When the reaction [C6H6N]* + Ru(EtCp)2 → EtCp* + [C6H6N]Ru(EtCp) (Ru(EtCp)2 = bis(ethylcyclopentadienyl)ruthenium) at a full inhibitor layer of aniline (bound by aniline + OH* → C6H6N* + H2O; 4.5 per nm²) on amorphous Al₂O₃ surface bearing 7.2 OH groups per nm² (1.11 nm² periodic slab model) is calculated with r2SCAN+rVV10 (remark: not checked against measurements; a surface atom is drawn up, over an unknown barrier; an inhibitor lifts off the surface, over an unknown barrier; from a constrained structure, not a true saddle; one patch of a glass that a learned potential made; the slab has a lower form), the transition-state energy (relative to the separated reactants) is 5.47 eV and the activation barrier (from the adsorbed state) is 6.16 eV.

We ran r2SCAN+rVV10 on layered hexagonal (held flat) Al0.75Sc0.25N with Y on 8.33% of the cation sites (clamped to the wurtzite phase's (0001) plane at -1% biaxial strain, one quasi-random Al32Sc12Y4N48 cell) and found that its effective coordination number of N is 3.3 and its mean bond length of N is 1.880 Å.

When a Ge atom occupying a Si lattice site (Ge_Si) in α-quartz SiO₂ (P3₂21, no. 154) (μ_tot(q = 0) = 0 μB, μ_tot(q = -1) = 1 μB) is calculated with DD-r2SCAN (remark: the same atoms are lower as another defect), the transition level above valence band (0/-1) is 9.15 eV and the transition level below conduction band (0/-1) is 1.43 eV.

When gaseous [HfBr4]2 is calculated with PBE0-D3(BJ), the dipole moment is 0.30 D, the HOMO energy is -8.45 eV, the theoretical HOMO-LUMO gap is 5.54 eV, the zero-point energy is 18.3 kJ/mol, the standard entropy at 298 K is 653 J/(mol K) and the harmonic wavenumber of the strongest infrared band is 263 cm-1.